DFT results

Calculations on the reaction Hf(CH3)* + F* + CH4(g) → Hf(CH3)2* + HF(g) at a top Hf atom (originally bonded to 6 F) on HfF$_{4}$ (-111) surface (periodic surface cell, 1.78 nm² in area) with ωB97M-V//r²SCAN+rVV10 (remark: not checked against measurements) yield a reaction energy of the ligand's uptake of 2.39 eV.
With HSE06-D3(BJ)//r²SCAN+rVV10, we obtain for the reaction Hf(NMe2)* + F* + HNMe2(g) → Hf(NMe2)2* + HF(g) at a top Hf atom (originally bonded to 6 F; already out on the surface, 6.3 Å from its lattice site) on fluorine-terminated m-HfO$_{2}$(-111) with a F surface density of 18.3 nm⁻² (for a reconstructed variant of the surface, lateral cell area 1.31 nm²) (remark: not checked against measurements; includes a rearrangement of the surface; the surface has many rebuilt forms, and lower ones may exist; the surface is metastable, as it has a lower form) a reaction energy of the ligand's uptake of 0.94 eV.